A N-for-C substitution in Si<sub>4</sub>GeC<sub>3</sub> in P-43m, cubic (8.33% N) was studied in PBE+D3, where its D(E) averaged from about 0.4 eV below to about 0.4 eV above E<sub>F</sub> equals 0.061 states/eV per atom. Within GGA-PBE, W substituting for Zr (site 2 of 2) in Zr3Ta2C5 in C2/m (1 in 9) (remark: doubtful) is found to have an energy of substitution of 2.40 eV. Within GGA-PBEsol, the SrSiN<sub>2</sub>(010) surface in P2<sub>1</sub>/c, monoclinic (10.9 Å film) is found to have a VBM depth below vacuum of 3.68 eV. AlGa5As6 in P31m was studied in GFN1-xTB (tight binding), where its highest Γ-point phonon frequency of the simulation cell equals 315.5 cm^-1 and its alloy formation enthalpy from the P63mc parent compounds GaAs and AlAs equals -16.17 meV per atom. A nanosheet of BiSbSe<sub>3</sub> in R3m, rhombohedral (1 layer) was studied in optB86b-vdW (remark: doubtful: it includes the strain energy of another functional's geometry), where its cleavage energy equals 0.37 J/m2. Within optB88-vdW, a sheet of NbSe2 in P63/mmc (1 layer) is found to have a D(E) averaged from about 0.2 eV below to about 0.2 eV above E<sub>F</sub> of 0.939 states/eV per atom. Within PBE+D3(BJ), Tl<sub>2</sub>Ga<sub>2</sub>SSe<sub>3</sub> in P3m1, trigonal is found to have a lattice parameter along the a axis of 3.912 angstrom and a unit-cell edge length c of 16.20 angstrom. Within HSE06@PBE, the theta-Al<sub>2</sub>O<sub>3</sub>(100) surface (5.8 Å film) is found to have an electron affinity (EA) of 2.46 eV. Measurements on Al2O3 (amorphous) find an electron affinity of 3 eV. Within PET-OMat-S (machine-learned potential), InGa<sub>3</sub>N<sub>2</sub>As<sub>2</sub> in Fmm2, orthorhombic is found to have a polycrystalline P-wave velocity of 4.978 km s⁻¹, a transverse sound velocity v<sub>t</sub> of the polycrystalline aggregate of 2.701 km s⁻¹ and a Debye characteristic temperature from elastic data of 340.6 K. Nb substituting for W (site 1 of 2) in WMoS3Se in P3m1 (1 in 6) was studied in MACE-MPA-0+D3(BJ) (machine-learned potential), where its energy of substitution equals -0.63 eV. The (001) surface of galena (PbS) in Fm-3m (8.9 Å film) was studied in WC, where its electron affinity (EA) equals 3.46 eV. Experiment gives PbS (Fm-3m) an electron affinity of 4.6 eV (300 K). Zr<sub>2</sub>Ti<sub>3</sub>Nb intermetallic in P-6m2, hexagonal was studied in LAK, where its D(E) averaged from about 0.4 eV below to about 0.4 eV above E<sub>F</sub> equals 1.047 states/eV per atom. A nanosheet of SnPtS<sub>2</sub>Se<sub>2</sub> in C2/m, monoclinic (1 layer) was studied in r2SCAN+rVV10, where its VBM depth below vacuum equals 6.27 eV. Within r2SCAN+D3(BJ), a nanosheet of tetradymite (Bi<sub>2</sub>Te<sub>2</sub>S) in R-3m, rhombohedral (2 layers) is found to have an average nearest-neighbor distance of 3.015 angstrom, a vertical distance between the top and bottom atoms of 17.20 angstrom and an average interlayer spacing of 10.17 angstrom. Within GGA-PBEsol, an As-for-S substitution in sodium indium sulfide (NaInS<sub>2</sub>) in R-3m, rhombohedral (1 in 14) is found to have a calculated maximum gap around the Fermi energy of 1.283 eV and a calculated energy gap between occupied and unoccupied states of 0.000 eV. As measured, undoped NaInS2 (R-3m) has a band gap of 2.3 eV. CdZn<sub>4</sub>S<sub>3</sub>Te<sub>2</sub> in R3m, rhombohedral was studied in GGA-PBE, where its heat of formation equals -0.58 eV atom⁻¹.